Q: What does vdW-DF2 give for MgMn$_3$Se$_2$Te$_2$ (space group P3m1)?
A: The magnetic moment is 1.87 μB/atom.

Task: estimate the LDA+U result for MnC18N5H16O4 (space group P-1) (+3% uniaxial strain along [001]).
Answer: magnetic moment 0.09 μB/atom

Q: What does HSE06 give for Li2US3 (space group C2/m)?
A: The magnetic moment is 0.33 μB/atom.

Q: What does HLE17 give for W$_2$TiS$_2$Se$_2$Te$_2$ (space group P3m1)?
A: The magnetic moment is 0.16 μB/atom.

Q: What does r2SCAN give for MnRuP (space group P-62m) (remark: not the ground state)?
A: The magnetic moment is 1.35 μB/atom.

Q: What does OFR2 give for Ta$_4$Ru$_3$Co (space group I4/mmm)?
A: The magnetic moment is 0.18 μB/atom.

Task: estimate the PBEsol result for half-Heusler HoNiBi.
Answer: magnetic moment 1.27 μB/atom

Task: estimate the HISS result for RuF2Cl2 (space group Cmmm) (remark: not the ground state).
Answer: magnetic moment 0.40 μB/atom

Task: estimate the OFR2 result for cubic InPd₂Pr (space group Fm3̄m) (on the lattice of PrAg2In).
Answer: magnetic moment 0.56 μB/atom

Task: estimate the r2SCAN result for TiCo$_4$Ir (space group F-43m) (remark: doubtful).
Answer: magnetic moment 1.16 μB/atom

Q: What does TASK give for antifluorite K$_2$ReCl$_6$ (remark: not the ground state)?
A: The magnetic moment is 0.33 μB/atom.

Task: estimate the PBEsol result for GdAgOSe (space group P4/nmm) (+1.5% biaxial strain in the (001) plane).
Answer: magnetic moment 1.75 μB/atom

Task: estimate the r2SCAN result for Fe$_{10}$CoPd (space group C2/m) (-1% uniaxial strain along [010]).
Answer: magnetic moment 2.49 μB/atom

Task: estimate the PBEsol result for Ni$_7$Si (space group Fm-3m) (+1.2% uniaxial strain along [111]).
Answer: magnetic moment 0.33 μB/atom

Q: What does vdW-DF-cx give for Ba$_3$IrO$_6$ (space group C2/m) (+2.4% biaxial strain in the (010) plane)?
A: The magnetic moment is 0.29 μB/atom.

Task: estimate the PBEsol result for Mn$_2$Fe$_3$Al$_3$ (space group Pmmm) (remark: doubtful: it relaxed to a cell whose proportions differ from the given one's by over 8%).
Answer: magnetic moment 1.35 μB/atom

Q: What does LDA+U give for K2MnF4 (space group I4/mmm)?
A: The magnetic moment is 0.71 μB/atom.

Q: What does PBEsol give for BaCo$_2$Ge (space group P6$_3$/mmc) (at 1.5 GPa) (remark: doubtful)?
A: The magnetic moment is 0.36 μB/atom.

Task: estimate the PBEsol result for rhombohedral AgMnF₆ (space group R3̄) (on the lattice of ReAgF6).
Answer: magnetic moment 0.25 μB/atom

Q: What does PBEsol give for TiFe$_2$CoNi (space group P4mm) (on the lattice of MnFe2CoNi)?
A: The magnetic moment is 0.99 μB/atom.

Q: What does PBEsol+SOC give for SrBiFeTiO6 (space group R3) (remark: not the ground state)?
A: The magnetic moment is 0.50 μB/atom.

Q: What does HSE06 give for LaNiO2 (space group P4/mmm) (+2.4% uniaxial strain along [001])?
A: The magnetic moment is 0.24 μB/atom.

Task: estimate the HSE06 result for Sr$_2$Cr$_3$As$_2$O$_2$ (space group I4/mmm) (spins ferromagnetic).
Answer: magnetic moment 1.12 μB/atom

Q: What does PBEsol give for Rb2MoOCl5 (space group I4mm)?
A: The magnetic moment is 0.11 μB/atom.